Calculated properties

Task: estimate the r2SCAN+rVV10 result for Ga1 In1 K2 Sn4 in Cc, no. 9.
Answer: crystallographic density D_x 5.10 g/cc and energy of cohesion 2.95 eV per atom

Task: estimate the r2SCAN result for Cl4 Cu7 S3 in I-4m2, no. 119.
Answer: crystallographic density D_x 4.34 g/cc, E_hull (compound itself excluded from the hull) 7 meV/atom, energy of cohesion 3.43 eV per atom and DOS at the Fermi level 0.48 per eV per atom

Q: What does r2SCAN give for As1 Ga1 Si2 in R3m, no. 160?
A: The crystallographic density D_x is 3.90 g/cc and the E_hull (compound itself excluded from the hull) is 31 meV/atom.

Task: estimate the r2SCAN result for C4 O1 Sc1 Ti4 in I4/m, no. 87.
Answer: crystallographic density D_x 4.78 g/cc, E_hull (compound itself excluded from the hull) 43 meV/atom, energy of cohesion 7.02 eV per atom and DOS at the Fermi level 0.19 per eV per atom

Q: What does r2SCAN give for Cu10 Zr7 in Cmce, no. 64?
A: The crystallographic density D_x is 7.72 g/cc, the E_hull (compound itself excluded from the hull) is -20 meV/atom, the energy of cohesion is 4.82 eV per atom and the DOS at the Fermi level is 0.64 per eV per atom.

Task: estimate the r2SCAN+rVV10 result for As1 In1 Se2 Zn2 in P3m1, no. 156.
Answer: crystallographic density D_x 5.41 g/cc, E_hull (compound itself excluded from the hull) 44 meV/atom and energy of cohesion 3.04 eV per atom

Q: What does r2SCAN give for B4 Be2 Ge1 O28 Si5 Sr8 in P1, no. 1 (without spin polarization)?
A: The crystallographic density D_x is 4.03 g/cc and the energy of cohesion is 6.25 eV per atom.

Q: What does r2SCAN+rVV10 give for Al1 Ge1 Se1 in R-3m, no. 166?
A: The crystallographic density D_x is 4.10 g/cc, the E_hull (compound itself excluded from the hull) is 11 meV/atom and the energy of cohesion is 4.08 eV per atom.